Simulation summary

## gas-phase reaction e + W(CO)4(NH3) → CO⁺ + W(CO)3(NH3) + 2e
ωB97M-V//ωB97X-D3(BJ) results
remark: not checked against measurements
0 K thermochemical limit for the reaction: 15.94 eV

## gas-phase dissociative electron attachment e⁻ + ZrEtCl2 → ZrEtCl + Cl⁻
ωB97M-V//ωB97X-D3(BJ) results
remark: not checked against measurements; a ground state's spin is unsure
0 K thermochemical limit for the reaction: 1.81 eV